## hexagonal YSi₂, -1% strain applied along the [0001] axis
SevenNet-l3i5 (machine-learned potential) results
E_strain: 0.678 meV per atom
longitudinal stress in uniaxial tension (+) or compression (−): -1.122 GPa

## C₄H₂₀Cl₆Ir₂O₆ [P-1], (001)-plane biaxial strain: -0.8%
r²SCAN+D3(BJ) results
E_strain: 0.141 meV per atom
avg. in-plane stress (+ = tension): -0.247 GPa

## hexagonal Ge₂Sb₂Te₅, +4.5% shear deformation between [1-100] and [0001]
r²SCAN+rVV10 results
E_strain: 3.507 meV per atom
shear component of the stress tensor: 0.569 GPa

## NaCl-type SnTe, -2.4% [001] uniaxial strain, lateral dimensions fixed
DFT-PBEsol results
E_strain: 8.252 meV per atom
longitudinal stress in uniaxial tension (+) or compression (−): -3.716 GPa

## SrTi₃O₇ [P2₁/m], +2% [100] uniaxial strain, lateral dimensions fixed
MACE-MPA-0 (machine-learned potential) results
E_strain: 2.167 meV per atom
longitudinal stress in uniaxial tension (+) or compression (−): 2.621 GPa

## beta-Li₃TaO₄, -1% strain applied along the [100] axis
MACE-MPA-0 (machine-learned potential) results
E_strain: 0.290 meV per atom
longitudinal stress in uniaxial tension (+) or compression (−): -0.969 GPa

## Ag₂PdO₂ [Immm], +2% biaxial strain parallel to (010), zero out-of-plane strain
DFT-PBEsol results
E_strain: 5.719 meV per atom
avg. in-plane stress (+ = tension): 3.557 GPa

## Hg₃Zn₃SSe₅ [P3m1], (0001)-plane biaxial strain: +1.2%
DFT (r2SCAN) results
E_strain: 2.078 meV per atom
avg. in-plane stress (+ = tension): 1.135 GPa

## hexagonal La₂O₃, +4.5% shear deformation between [1-100] and [0001]
DFT (r2SCAN) results
E_strain: 6.783 meV per atom
shear component of the stress tensor: 2.950 GPa

## C₄H₅BrClN₃ [P-1], (001)-plane biaxial strain: +1.5%
r²SCAN+D3(BJ) results
E_strain: 0.331 meV per atom
avg. in-plane stress (+ = tension): 0.307 GPa

## V2IrNi2Si4 [P3m1], +2% uniaxial strain along [0001]
SevenNet-l3i5 (machine-learned potential) results
E_strain: 1.321 meV per atom
longitudinal stress in uniaxial tension (+) or compression (−): 1.428 GPa

## CaCoS₂O₈ [C2/m], -1% strain applied along the [100] axis
MACE-MPA-0 (machine-learned potential) results
E_strain: 0.292 meV per atom
longitudinal stress in uniaxial tension (+) or compression (−): -0.709 GPa